Computed values

[r²SCAN] CNb2Si (P6_3/mmc): V/N = 13.9 Å^3/atom
[r2SCAN, with faces that a learned potential relaxed and DFT didn't] O11Sb4Ta2 (P-1): energy of formation of a 5 nm nanocrystal based on surface slabs optimised with an ML potential instead of DFT = -2.007 eV per atom